Rb2PtAs2 (Cmcm) by PET-OMat-S (machine-learned potential) → average volume per atom 32.6 Å³ per atom
Sc5Ge3 (P63/mcm), In substituting for Sc (8-fold site), 1 in 20 by PET-OMat-S (machine-learned potential) → substitution energy 1.71 eV
tetragonal VPd8 (No. 139), Pt substituting for Pd (next to 10 Pd and 2 V), on 1 of 24 sublattice sites by DFT (r2SCAN) → substitution energy -0.25 eV
hexagonal In2Se (No. 194), (0001) surface plane, t_film = 5.6 Å by DFT-PBEsol → ionization energy 4.68 eV
A15 Nb3Al (Pm-3n), Re substituting for Nb, 1 in 24 by r2SCAN+rVV10 → substitution energy -0.32 eV
tetragonal WAgCu (No. 107), (110) surface plane, t_film = 13.5 Å by DFT-PBEsol → DOS near E_F (about ±0.2 eV) 0.661 states/eV per atom
monoclinic BaSr3Cu2 (No. 12), Zn substituting for Cu (site 2 of 2), on 1 of 12 sublattice sites by DFT (r2SCAN) → DOS near E_F (about ±0.4 eV) 0.878 states/eV per atom
InAlSe3, As substituting for Se (next to 3 Al) in a sheet, 4.76% As by DFT-PBEsol (remark: doubtful) → E_vac − E_F 6.19 eV
cubic TiW2 (No. 227), neutral W vacancy defect, 24-atom simulation cell by mBEEF → DOS near E_F (about ±0.4 eV) 0.778 states/eV per atom
cubic Zr3Al2O (No. 213), (001) surface plane, t_film = 5.5 Å by DFT-PBEsol → E_surf 1.99 J/m²
rhombohedral Ru5Rh (No. 155), neutral Ru vacancy defect (next to 2 Rh and 10 Ru), Ru-rich environment, 24 atoms per supercell by PET-OMAD-S (machine-learned potential) → defect formation enthalpy ΔH_f 2.66 eV
rhombohedral Ba2MgAu6Si (No. 166) by r2SCAN+SOC → calculated band gap 0.00 eV
CaAu2AgAl2 (P-3m1), (10-10) surface, 7.7 Å film by TM (remark: doubtful: it includes the strain energy of another functional's geometry) → E_surf 1.46 J/m²
rhombohedral ScVO3 (No. 148), (0001) surface plane, t_film = 9.3 Å by PBEsol+SOC → total magnetic moment per atom 0.40 μB per atom
CuAl4 (R-3m), (10-11) surface, 7.3 Å film by DFT (r2SCAN) → E_surf 1.00 J/m²
L12 NbRu3, Li substituting for Ru, on 1 of 24 sublattice sites by DFT (r2SCAN) → substitution energy 0.87 eV
trigonal InAl5P3Sb3 (No. 156), neutral P vacancy defect (site 1 of 3), 48-atom simulation cell by SCAN → calculated occupied-unoccupied gap 0.000 eV
Fe2Pt3Ni3 (I4122) by HISS → DOS near E_F (about ±0.4 eV) 0.246 states/eV per atom, spin polarisation in the vicinity of the Fermi level -23.71 %, largest local spin magnetic moment μ_spin 3.570 μ_B
CsPbAs (R3m) by r2SCAN+rVV10 → harmonic mean of the directional hole effective masses 0.377 mₑ
cubic VIrAl2 (No. 225), (110) surface plane, t_film = 8.5 Å by MACE-MPA-0 (machine-learned potential) → E_surf 1.58 J/m²
hexagonal SrIn5 (No. 191), neutral Sr on the In site (14-fold site), Sr-rich environment, 36 atoms per supercell by SevenNet-l3i5 (machine-learned potential) → defect formation enthalpy ΔH_f -1.30 eV
tetragonal LaRu2Zn2C (No. 123) by DFT-PBEsol → DOS near E_F (about ±0.4 eV) 0.487 states/eV per atom
rhombohedral Sc4PtNi2Au (No. 166), (11-20) surface plane, t_film = 6.8 Å by DFT (r2SCAN) → E_surf 1.31 J/m²
Heusler TaCo2Al, Sc substituting for Ta, on 1 of 8 sublattice sites by PBEsol+DMFT → largest local d moment surviving at long times in the paramagnet 0.511 μ_B, largest instantaneous d-shell moment m_inst 1.461 μ_B